Simulation summary

Y adatom on free-standing monolayer 2H-MoS2 / rev-vdW-DF2 (remark: the same atoms are lower as another defect; not checked against measurements) / formation energy when neutral (from hcp Y): 1.66 eV
O-for-Te substitution in a freestanding monolayer of GaTe / r2SCAN+rVV10 (remark: a lower bound, as the guest's own compounds aren't counted; not checked against measurements) / formation energy when neutral (Ga-rich, with O from O2 gas): -2.21 eV / formation energy when neutral (Te-rich, with O from O2 gas): -1.49 eV
Cr substituting for W in free-standing monolayer 2H-WS2 / rev-vdW-DF2 (remark: not checked against measurements) / formation energy when neutral (from bcc Cr and bcc W): 0.56 eV
Mo substituting for W in free-standing monolayer 2H-WSe2 / HSE (remark: a lower bound, as the guest's own compounds aren't counted; not checked against measurements) / formation energy when neutral (W-rich, with Mo from bcc Mo): -0.38 eV / formation energy when neutral (Se-rich, with Mo from bcc Mo): -2.33 eV
Ti on Mo's site in free-standing monolayer 2H-MoTe2 / HSE (remark: not checked against measurements) / formation energy when neutral (from hcp Ti and bcc Mo): -0.57 eV
H substituting for Se in free-standing monolayer 1T-PtSe2 / rev-vdW-DF2 (remark: depends on the cell's size; not checked against measurements) / formation energy when neutral (from H2 gas and solid Se): 1.81 eV
In_B next to an adsorbed H atom in freestanding single-layer h-BN / HSE (remark: depends on the cell's size; a lower bound, as the guest's own compounds aren't counted; not checked against measurements) / formation energy when neutral (B-rich, with In from solid In and H from H2 gas): 5.56 eV / formation energy when neutral (N-rich, with In from solid In and H from H2 gas): 2.90 eV
interstitial H inside the layer in free-standing monolayer InSe / HSE (remark: not checked against measurements) / formation energy when neutral (from H2 gas): 1.54 eV
Cl substituting for S in free-standing monolayer 1T-HfS2 / HSE (remark: depends on the cell's size; not checked against measurements) / formation energy when neutral (from Cl2 gas and α-S): 0.18 eV
Ni atom adsorbed on the surface of a freestanding 1T-HfSe2 monolayer / rev-vdW-DF2 (remark: not checked against measurements) / formation energy when neutral (from fcc Ni): 0.62 eV
Ir on Pt's site beside a vacancy of S in free-standing monolayer 1T-PtS2 / HSE (remark: a hybrid suits the metal reservoir poorly; a lower bound, as the guest's own compounds aren't counted; not checked against measurements) / formation energy when neutral (Pt-rich, with Ir from fcc Ir): 1.61 eV / formation energy when neutral (S-rich, with Ir from fcc Ir): 0.89 eV
O-for-Cl substitution in a freestanding monolayer of BiOCl / HSE (remark: not checked against measurements) / formation energy when neutral (from O2 gas and Cl2 gas): 2.18 eV
interstitial nickel within the layer of free-standing single-layer 2H-MoSe2 / HSE (remark: the same atoms are lower as another defect; a hybrid suits the metal reservoir poorly; not checked against measurements) / formation energy when neutral (from fcc Ni): 2.41 eV
V_Sn in free-standing monolayer SnSe (puckered) / rev-vdW-DF2 (remark: not checked against measurements) / formation energy when neutral (from α-Sn): 1.55 eV / formation energy when neutral (Sn-rich): 1.55 eV / formation energy when neutral (Se-rich): 0.86 eV
O on Se's site in free-standing monolayer MoSSe (Janus 2H) / r2SCAN+rVV10 (remark: not checked against measurements) / formation energy when neutral (from O2 gas and solid Se): -1.81 eV
In substituting for Sn in free-standing monolayer 1T-SnS2 / rev-vdW-DF2 (remark: a lower bound, as the guest's own compounds aren't counted; not checked against measurements) / formation energy when neutral (Sn-rich, with In from solid In): 0.87 eV / formation energy when neutral (S-rich, with In from solid In): -0.24 eV